First-principles data

Mg4Rh6PtAs6 (space group Im-3m), (211) surface / r2SCAN meta-GGA / surface energy: 1.15 J/m2
Tl₄MoO₅ (space group I4̄) / r2SCAN meta-GGA / density: 7.32 g/cm³ / energy above competing phases: 25 meV/atom / cohesive energy: 4.15 eV/atom
CuBS₂ (space group Pna2₁) / r2SCAN meta-GGA / bulk modulus: 121 GPa
HfGeO₄ (space group I4₁md), (110)-oriented surface / r2SCAN meta-GGA / surface energy: 1.08 J/m2
Hf₉Si₈N₁₆ (space group C2/m), non-spin-polarized / r2SCAN meta-GGA / energy of formation: -1.39 eV/atom
La₄O₄TeS (space group P3̄m1) / the study of doping limits (r2SCAN, against HSE06's band edges) / p-type doping limit above the valence-band top: -0.71 eV / n-type doping limit below the conduction-band bottom: -0.37 eV
ThMo₆S₈ (space group R3̄) / HSE06 hybrid DFT / calculated band gap: 1.40 eV
BiGeSe2I (space group C2/m) / HSE06 hybrid DFT / calculated band gap: 1.43 eV
Ir9Si10 (space group P21/m) / DFT (PBEsol) / density: 11.98 g/cm³ / energy above competing phases: 96 meV/atom / states at Fermi level: 0.32 per eV per atom
PdS2 (space group P21/c), interstitial H / r2SCAN+rVV10, against HSE06's band edges / defect's donor level, below the conduction-band bottom: 0.57 eV / defect's acceptor level, above the valence-band top: 0.92 eV / defect's deepest level, from the nearer band edge: 0.57 eV / formation energy of interstitial H⁺ at the valence-band top: 0.70 eV
ZrGeSi (space group I4₁/amd), (107)-oriented surface / r2SCAN meta-GGA / work function: 4.25 eV
orthorhombic YPdAl / r2SCAN meta-GGA / shear modulus: 33 GPa / Young's modulus: 89 GPa
Nb₃Co₂Au₃ (space group P2/m) / r2SCAN meta-GGA / bulk modulus: 170 GPa
Hf₅ZrC₆ (space group C2/m) / r2SCAN meta-GGA / calculated band gap: 0.00 eV
Ti₂Ga₃N (space group P3̄m1) / r2SCAN+rVV10 / shear modulus: 86 GPa / Young's modulus: 212 GPa
Li2CaMg2GeTe2 (space group R-3m), (10-14) surface / r2SCAN+rVV10 / surface energy: 0.53 J/m2
TlBa4Ti2Ta3O16 (space group P4/mmm) / r2SCAN+rVV10 / net moment: 0.00 μB/atom
CaNiSi (space group P213) / r2SCAN meta-GGA / density: 3.72 g/cm³ / energy above competing phases: 14 meV/atom / cohesive energy: 4.38 eV/atom / states at Fermi level: 0.20 per eV per atom
AlTi₁₅O₃₂ (space group Cmmm) / r2SCAN meta-GGA / volume: 10.3 Å³/atom
Cs₂BeTi₃O₈ (space group P2₁) / r2SCAN meta-GGA / energy of formation: -2.97 eV/atom
Y₅Ni₁₀Al₂ (space group Imm2), (001)-oriented surface, non-spin-polarized / r2SCAN meta-GGA / surface energy: 1.56 J/m2
Ba₂Ag(PO₄)₂ (space group C2/m) / HSE06 hybrid DFT / calculated band gap: 2.21 eV
RbLa₂Te₃ (space group P3̄m1) / r2SCAN meta-GGA / energy of formation: -1.78 eV/atom
ZnAlCrS₄ (space group P3m1) / r2SCAN meta-GGA (remark: the magnetic order is undecided) / net moment: 0.43 μB/atom